DFT results

* yttrium monobromide [P-3m1, no. 164]: DFT-r2SCAN average DOS within approximately ±0.2 eV of the Fermi level 1.361 states/eV per atom, mean magnitude of the group velocity on the Fermi surface 2.049 10⁵ m/s
* GeNi3Pd3Si2 [P-6, no. 174], under biaxial strain of -2% in the (0001) plane: DFT-PBE average DOS within approximately ±0.2 eV of the Fermi level 0.264 states/eV per atom
* TiW [Cmmm]: PBEsol+SOC average DOS within approximately ±0.2 eV of the Fermi level 1.383 states/eV per atom, mean magnitude of the group velocity on the Fermi surface 3.864 10⁵ m/s
* Zr5Al2C3 [R-3m]: vdW-DF-cx average DOS within approximately ±0.2 eV of the Fermi level 0.299 states/eV per atom
* NbO4Ti [Cmmm, no. 65]: MS2 average DOS within approximately ±0.2 eV of the Fermi level 0.543 states/eV per atom
* Ge3NiPd5 [Amm2, no. 38], under biaxial strain of -0.8% in the (001) plane: DFT-r2SCAN average DOS within approximately ±0.2 eV of the Fermi level 0.228 states/eV per atom, E_strain 1.117 meV per atom, average in-plane normal stress (+ tensile, − compressive) -1.391 GPa
* Au [Fm-3m]: optB88-vdW average DOS within approximately ±0.2 eV of the Fermi level 0.280 states/eV per atom, mean magnitude of the group velocity on the Fermi surface 13.82 10⁵ m/s, Hill-averaged shear modulus GH 33.59 GPa, E_VRH 94.57 GPa, elastic stiffness constant C11 191.5 GPa, elastic stiffness constant C12 160.8 GPa [experiment: shear modulus = 28.5 GPa (polycrystal, hard drawn), Young's modulus = 74.5 GPa (fcc), C11 = 186 GPa (fcc, single crystal, 298 K), C12 = 157 GPa (single crystal, 298 K, adiabatic)]
* yttrium nickel borocarbide [I4/mmm, no. 139], under 15 GPa: DFT-r2SCAN average DOS within approximately ±0.2 eV of the Fermi level 0.431 states/eV per atom
* Sn2S2SeTe [P3m1]: DFT-PBE average DOS within approximately ±0.2 eV of the Fermi level 0.264 states/eV per atom
* SrNi2Ge2 [I4/mmm], on the lattice of LaNi2Ge2: WC average DOS within approximately ±0.2 eV of the Fermi level 0.633 states/eV per atom
* AgInTe2 [P-42_1m, no. 113], under biaxial strain of +1.5% in the (100) plane: DFT-r2SCAN (remark: doubtful) average DOS within approximately ±0.2 eV of the Fermi level 0.166 states/eV per atom
* ordered Zr0.25Ti0.75Si0.75Ge0.25 [Pm, no. 6], under biaxial strain of -1.2% in the (001) plane: DFT-PBEsol average DOS within approximately ±0.2 eV of the Fermi level 0.300 states/eV per atom, E_strain 3.967 meV per atom, average in-plane normal stress (+ tensile, − compressive) -3.338 GPa
* MgLa2CrO6 [R-3]: DFT-r2SCAN average DOS within approximately ±0.2 eV of the Fermi level 0.519 states/eV per atom, spin polarization P close to the Fermi level 100 %, maximum site-projected spin moment 2.053 μ_B
* ordered ZrSi1.5Ge1.5C [R3m, no. 160]: DFT (LDA) average DOS within approximately ±0.2 eV of the Fermi level 0.573 states/eV per atom
* TaGe2 [P6222], +0.75% biaxial strain in the (0001) plane: MS2 average DOS within approximately ±0.2 eV of the Fermi level 0.376 states/eV per atom
* PdPtSi2 [P2_1/m, no. 11], under biaxial strain of -1% in the (001) plane: r2SCAN+rVV10 average DOS within approximately ±0.2 eV of the Fermi level 0.224 states/eV per atom